First-principles data

According to PBE, BaSrSb4O12 (P2/m) (-2.25% biaxial strain in the (001) plane) has a calculated band gap of 3.1 eV.

In experiments on AgMg (Pm-3m), the band gap is 0 eV (metallic, no gap). According to rSCAN, B2 AgMg (Pm-3m, cubic) has a calculated band gap of 0.0 eV.

According to AM05, HfS4Sn (Cm, monoclinic) (remark: doubtful: the gap is so narrow that the bands may be inverted) has a hole mass (harmonic mean over directions) of 1.234 m_e.

According to MACE-MPA-0 (machine-learned potential), NSiVZr (R3m, rhombohedral) has a volume of 14 Å³/atom.

According to PBEsol, a two-dimensional crystal of ordered W0.5Mo0.5Te2 (-1% biaxial strain in its plane) has a lowest optical phonon at the zone centre (negative if imaginary) of 75.97 cm⁻¹.

According to EAM (force field), Fe3PtNi4 (P4/mmm) (remark: without LO-TO splitting) has a highest zone-center phonon frequency of 302 cm-1.

At the SevenNet-l3i5 (machine-learned potential) level, GeSiW (Cm, monoclinic) (remark: without LO-TO splitting) shows a highest zone-center phonon frequency of 438 cm-1.

At the PET-OMat-S+D3(BJ) (machine-learned potential) level, HfPtSi (Pnma, orthorhombic) (+1.5% biaxial strain in the (001) plane, other dimensions held) shows a lowest optical phonon at the zone centre (negative if imaginary) of 77.16 cm⁻¹.

According to PBEsol, AlN5Sc2Y2 (R3m, rhombohedral) (+2.25% biaxial strain in the (0001) plane) has an energy relative to the unstrained cell of 15.36 meV/atom and a mean in-plane stress, positive in tension of 9.082 GPa.

According to r²SCAN+D3(BJ), Al4TeSeS2 (P3m1) has a mean electron effective mass of 0.71 m_e.

According to LDA, rhombohedral yttrium oxyfluoride (started as R-3m) (remark: doubtful: it includes the strain energy of another functional's geometry) has an energy relative to the P4/nmm structure of -22.40 meV/atom.

According to PBE, LiRuF6 (R-3) has a volume of 14 Å³/atom.

According to GFN1-xTB (tight binding), In4P3As (Pm) has a shear modulus (Hill average) of 22.39 GPa, a Young's modulus (Hill average) of 60.14 GPa, a Poisson's ratio (Hill average) of 0.343, a Vickers hardness (empirical estimate) of 3.381 GPa, a longitudinal speed of sound in a polycrystal of 4.405 km/s and a transverse speed of sound in a polycrystal of 2.153 km/s.

According to WC, tetragonal O3PbV (no spin) has a density of states within about 0.4 eV of the Fermi level of 0.357 states/eV per atom.

At the PBEsol level, ordered Y3Sc0.5Ga0.5N4 (P2/m, monoclinic) (+2.4% biaxial strain in the (001) plane) (remark: doubtful: the gap is so narrow that the bands may be inverted) shows a mean electron effective mass of 0.19 m_e.

According to PBEsol, a sheet of ZnHgBr4 (+1.2% biaxial strain in its plane) has an ionization energy of 6.8 eV.

At the PET-OMat-S (machine-learned potential) level, CaMg4Yb (P-6m2, hexagonal) (remark: without LO-TO splitting) shows a highest zone-center phonon frequency of 312 cm-1.

According to PBEsol, La3ScIn4 (I4mm) has a density of 6.955 g/cm³, a mean distance to the nearest neighbour of 3.166 Å, a lattice constant a of 7.064 Å, a lattice constant c of 8.814 Å and a mean distance from the Sc site to its 13 nearest neighbours of 3.435 Å.

According to PBE, ordered Sc0.5In0.5N (P4/mmm, tetragonal) (+1.5% uniaxial strain along [001]) has a calculated smallest direct gap of 0.596 eV.

According to PW91, Au2CdGePt2 (P-6m2, hexagonal) (at 3 GPa) has a density of states within about 0.2 eV of the Fermi level of 0.391 states/eV per atom.

According to PBEsol, Co5FeMnPt (Pmmm, orthorhombic) has a lattice constant a of 3.529 Å, a lattice constant b of 5.066 Å, a lattice constant c of 5.067 Å, a density of 11.01 g/cm³, a mean distance to the nearest neighbour of 2.471 Å and a shortest distance from Co to its first shell of neighbours of 2.434 Å.

According to EAM (force field), Al2W (Fm-3m, cubic) has a volume of 22 Å³/atom.

According to PBEsol, Ti2CoPtSi2 (P21/m) (+1.2% uniaxial strain along [100]) has a density of states within about 0.4 eV of the Fermi level of 0.652 states/eV per atom, an energy relative to the unstrained cell of 1.265 meV/atom and a uniaxial stress, positive in tension of 2.733 GPa.

At the PBE0 level, In4PbTe3 (I4/mcm, tetragonal) (remark: doubtful: the k-points may have missed a band edge, or a crossing of bands) shows a calculated band gap of 0.6 eV.

According to PBEsol, InGa2Al3As6 (Pm) has a mean distance from the As site to its 4 nearest neighbours of 2.487 Å.

As measured, TiO2 (anatase, I41/amd) has a smallest direct gap of 3.5 eV. According to PBE, fluorite titanium dioxide has a calculated smallest direct gap of 1.808 eV.

At the PBEsol level, Ag3H4LiPt2 (C2, monoclinic) shows a volume of 11 Å³/atom.

At the LDA level, Co6LiP4 (P-6m2, hexagonal) shows a density of states within about 0.4 eV of the Fermi level of 0.566 states/eV per atom.

According to SevenNet-l3i5 (machine-learned potential), SnSi9 (I-4m2) (remark: without LO-TO splitting) has a highest zone-center phonon frequency of 444 cm-1.

According to revPBE, ordered WGe0.5Si0.5 (P-6m2, hexagonal) has a volume of 16 Å³/atom.

According to PBEsol, ZrNi4Ag (F-43m) has a density of states within about 0.2 eV of the Fermi level of 0.649 states/eV per atom.

At the MACE-MPA-0 (machine-learned potential) level, C3HfNb2Ta (R3m, rhombohedral) shows an elastic constant C11 of 451.9 GPa, an elastic constant C12 of 172.0 GPa, an elastic constant C13 of 152.3 GPa, an elastic constant C33 of 359.4 GPa and an elastic constant C44 of -3.57 GPa.